{"compound": "Zn2HfO4", "space_group": "Cmmm", "method": "r²SCAN", "remark": "doubtful: two programs disagree under PBEsol; without LO-TO splitting", "highest optical phonon frequency at Γ [1/cm]": 692}
{"compound": "SiSn", "space_group": "P-6m2", "system": "+2% biaxial strain in the (0001) plane", "method": "r²SCAN", "total energy per atom referenced to zero strain [meV/atom]": 10.20, "average in-plane stress (tensile positive) [GPa]": 2.910}
{"compound": "Lu3AuO6", "space_group": "P-1", "method": "SevenNet-l3i5 (machine-learned potential)", "bulk modulus B [GPa]": 153}
{"compound": "L11 PdAg", "space_group": "R-3m", "method": "HSE06", "mean atomic volume [A^3/atom]": 16.2}